Computed values

zirconium nitride Zr4N3 in #12, neutral H interstitial, 42-atom cell | AM05 | density of states within about 0.4 eV of the Fermi level: 0.368 states/eV per atom
Zr-Nb-Rh compound Zr2NbRh in #123 | r²SCAN-L | density of states within about 0.4 eV of the Fermi level: 1.006 states/eV per atom
Sr-In-Al compound Sr5InAl8 in #166, Ba replacing Sr (18-fold site), 1 in 20 | HSE06 hybrid DFT | density of states within about 0.4 eV of the Fermi level: 0.371 states/eV per atom
Y2C2Se in #2 | rev-vdW-DF2 | density of states within about 0.4 eV of the Fermi level: 0.289 states/eV per atom
kappa-carbide Co3AlC, Si replacing Al, 12.5% Si | DFT-LDA | density of states within about 0.4 eV of the Fermi level: 0.699 states/eV per atom
tantalum chromium gallium carbide TaCrGaC in #164, Si replacing C (next to 6 Cr), 1 in 8 | r2SCAN meta-GGA (remark: doubtful: the cells may be in different spin or electronic states, so their differences needn't come from the stated change) | density of states within about 0.4 eV of the Fermi level: 0.479 states/eV per atom
Ca2ZnNSb in #123 | r2SCAN meta-GGA | density of states within about 0.4 eV of the Fermi level: 0.106 states/eV per atom
barium iridium manganese oxide Ba2IrMnO6 in #225 | GGA-PBEsol (remark: doubtful: the cells may be in different spin or electronic states, so their differences needn't come from the stated change) | density of states within about 0.4 eV of the Fermi level: 0.663 states/eV per atom | spin polarisation near the Fermi level: 32.14 %
YCo9Si2 in I41/amd, Al substituting for Si, 1 in 4 | GGA-PBEsol | density of states within about 0.4 eV of the Fermi level: 1.207 states/eV per atom | spin polarisation near the Fermi level: -41.02 % | net spin moment of the cell: 18.61 μB | largest spin moment on one atom: 1.150 μB
Ti8C4NO3 in #166 | DFT-LDA | density of states within about 0.4 eV of the Fermi level: 0.386 states/eV per atom
TaPtSSe3 in #156, neutral H interstitial, 24-atom cell | r²SCAN+rVV10 | density of states within about 0.4 eV of the Fermi level: 0.308 states/eV per atom
Ti-Co-Ga compound Ti3Co2Ga3 in #157 | GGA-PBEsol | density of states within about 0.4 eV of the Fermi level: 0.591 states/eV per atom
SmRh3C in R-3m | PBEsol+U+D3(BJ)-ATM | density of states within about 0.4 eV of the Fermi level: 0.655 states/eV per atom | spin polarisation near the Fermi level: 57.25 % | largest spin moment on one atom: 5.042 μB
Cr2B in I4/mcm | r2SCAN meta-GGA | density of states within about 0.4 eV of the Fermi level: 0.747 states/eV per atom
Ca-Pt-Cu compound CaPt3Cu2 in #191 | GGA-PBEsol | density of states within about 0.4 eV of the Fermi level: 0.588 states/eV per atom
scandium telluride Sc7Te in #63, I replacing Te, 1 in 4 | HISS | density of states within about 0.4 eV of the Fermi level: 0.772 states/eV per atom